Simulation summary

FeGa₂SnO₆ (iron gallium tin oxide) (P1) | r2SCAN+U | valence-band effective DOS at room temperature 1.9e+21 cm^-3 | energy separation to the next valence band of the same spin 2.31 eV | energy separation between the spin-up and spin-down valence-band maxima 1.10 eV
Pr3EuAl4O12 (C2) | r²SCAN | valence-band effective DOS at room temperature 2.4e+20 cm^-3 | energy separation to the next valence band of the same spin 0.02 eV | energy separation between the spin-up and spin-down valence-band maxima 0.09 eV
Cs₂KMo₃F₁₂ (cesium potassium molybdenum fluoride) (R-3m) | r2SCAN+U | valence-band effective DOS at room temperature 4.3e+20 cm^-3 | energy separation to the next valence band of the same spin 0.23 eV | energy separation between the spin-up and spin-down valence-band maxima 0.30 eV
Sr₃Ce₂PuN₆ (strontium cerium plutonium nitride) (C2/m) | r²SCAN | valence-band effective DOS at room temperature 3e+19 cm^-3 | energy separation to the next valence band of the same spin 0.03 eV | energy separation between the spin-up and spin-down valence-band maxima 0.69 eV